Computed values

Crystal  Symmetry  Method  Volume [Å³/atom]
InGa4P4As  R3m  DFT (r2SCAN)  21.8
AuAl8  I4/mmm  MACE-MPA-0 (machine-learned potential)  16.4
ZrGe3  Cmcm  DFT (r2SCAN)  18.3
Ca2ScAgTe4  P2/m  optB88-vdW  29.6
La2NiGaSi2  Imm2  DFT (r2SCAN)  21.5
Al5Ga3As6Sb2  Cm  hybrid DFT (HSE06)  24.4
Zn6S5Se  P31m  DFT-PBEsol  19.7
NbRuC  P4/nmm  r2SCAN+SOC  12.3